Simulation summary

Cs2Hg2GeI4 (space group I4/mmm) was studied in r2SCAN+rVV10, where its Cs 5p PDOS per atom integrated over occupied states equals 6.0, its band center ε_5p − E<sub>VBM</sub> of occupied Cs states equals -8.31 eV, its Hg 5d PDOS per atom integrated over occupied states equals 10, its band center ε_5d − E<sub>VBM</sub> of occupied Hg states equals -6.14 eV, its Ge 4s PDOS per atom integrated over occupied states equals 1.9 and its band center ε_4s − E<sub>VBM</sub> of occupied Ge states equals -7.25 eV.

Within r2SCAN+rVV10, TiTaTe<sub>4</sub> (space group No. 164) is found to have a Drude plasma frequency of 3.30 eV, an rms band velocity at the Fermi level of 4.31 ×10⁵ m/s, a ρ·λ of 20.6 ×10⁻¹⁶ Ω m², a smallest intraband plasma frequency of 1.33 eV, a Drude plasma energy (maximum over directions) of 3.94 eV and a ρλ product along the best axis of 14.8 ×10⁻¹⁶ Ω m².

Within r2SCAN meta-GGA, YZn2Sn2 (space group Cmcm) is found to have a computed band gap with SOC of 0.00 eV.

Within r2SCAN meta-GGA, ScPd<sub>9</sub>Ga<sub>2</sub> (space group No. 123) is found to have an unscreened plasma energy of the conduction electrons of 3.87 eV, a minimum Drude plasma frequency over polarization directions of 3.23 eV, a fraction of incident sunlight absorbed by an opaque specimen of 39 %, a luminous transmittance of a 10 nm thick film of 15 %, a width of the hyperbolic region of 0.00 eV and an average interband dielectric loss factor ε″ over the 800–2500 nm band of 39.

La<sub>2</sub>Y<sub>2</sub>Au<sub>3</sub> (space group No. 199) was studied in r2SCAN meta-GGA, where its real dielectric function ε<sub>1</sub>(633 nm) equals -13 and its imaginary part of the dielectric function at 633 nm equals 17.

Within r2SCAN meta-GGA, V<sub>4</sub>Ge<sub>2</sub>N (space group No. 55) is found to have a ρλ along the worst axis of 31.3 ×10⁻¹⁶ Ω m².

CrRhSbO6 (space group P42nm) was studied in r2SCAN+U, where its depth of the other spin channel's band edge below the valence band maximum equals 0.43 eV and its spin splitting between the conduction band edges equals 1.47 eV.

Within r2SCAN+rVV10, KTlSnBr<sub>6</sub> (space group No. 163) is found to have an E<sub>hull</sub> of 79 meV per atom, a cohesive energy of 2.79 eV/atom, a density of 4.27 g/cm³ and an energy of formation including the spin-orbit interaction of -1.029 eV/atom.